With HSE06, we obtain for the Si_{Al}–Nᵢ pair in wurtzite AlN (space group P6₃mc) (charge +1, spin 1/2, about Cs symmetry, nucleus: Al with 4 N at 1.87 to 1.88 Å, 3.7 Å from the atom with the most spin, mean of 2 alike) a quadrupole coupling eQVzz/h of ²⁷Al of 2.56 MHz, a field-gradient asymmetry η of 0.64, a net spin on the atom (in its Voronoi cell) of 0.001 electrons and a net p spin on the atom (in its PAW sphere) of 0.001 electrons.